First-principles data

| compound | space group | system | functional | remark | true shear stress τ at γ = 1.4% [GPa] | true shear stress τ at γ = 3.5% [GPa] | true shear stress τ at γ = 7% [GPa] | true shear stress τ at γ = 10.5% [GPa] | true shear stress τ at γ = 14% [GPa] | true shear stress τ at γ = 17.5% [GPa] |
|---|---|---|---|---|---|---|---|---|---|---|
| Ti5Si3 | P63/mcm | Mn5Si3-type structure, in shear on (01-10) along [2-1-10], other stresses relaxed | r2SCAN | run without spin, though a magnetic state lies lower at the highest stress | 1.28 | 3.22 | 6.51 | 9.80 | 13.0 | 16.0 |